Calculations on Sr$_2$Ag$_4$ZnSn$_3$ intermetallic in P$\bar{4}$m2 with r2SCAN meta-GGA yield a Fermi-level density of states g(E$_F$) in the presence of SOC of 0.44 per eV per atom.

Calculations on Li$_4$Au$_2$CdAl intermetallic in P$\bar{4}$m2 with r2SCAN meta-GGA yield a 5d orbital population per Au atom (occupied states) of 9.7, a normalized first moment of the occupied Au 5d projected density of states about E$_F$ of -4.93 eV, a 4d orbital population per Cd atom (occupied states) of 10, a normalized first moment of the occupied Cd 4d projected density of states about E$_F$ of -9.09 eV, a 3p orbital population per Al atom (occupied states) of 2.9 and a normalized first moment of the occupied Al 3p projected density of states about E$_F$ of -2.67 eV.

With r2SCAN meta-GGA, we obtain for the lithium titanium oxide Li$_4$TiO$_4$ in Cmcm a 3d orbital population per Ti atom (occupied states) of 2.1, a DOS-weighted average of E − E$_{VBM}$ over occupied Ti 3d states of -2.06 eV, a 2p orbital population per O atom (occupied states) of 5.2 and a DOS-weighted average of E − E$_{VBM}$ over occupied O 2p states of -1.37 eV.

Calculations on the francium potassium cobalt oxide FrK$_2$CoO$_2$ in I4/mmm with r2SCAN meta-GGA yield an average Fr Bader charge of 0.72 e, an average K Bader charge of 0.80 e, an average Co Bader charge of 0.34 e and an average O Bader charge of -1.33 e.